According to HSE06 hybrid DFT, Ag2CdSiS4 (Pmn21) has an onset of strong absorption (10 per μm) of 3.921 eV, a reflectance at 589 nm of 17.75 %, a refractive index at 589 nm of 2.456, an extinction coefficient at 589 nm of 0.000, a refractive index at 193 nm of 2.438 and an extinction coefficient at 193 nm of 1.402. According to BLYP, substitutional vanadium on the Mo site in NbMoCr$_4$ (F$\bar{4}$3m, No. 216) (1 out of 4) has a density of states within about 0.4 eV of the Fermi level of 1.302 states/eV per atom.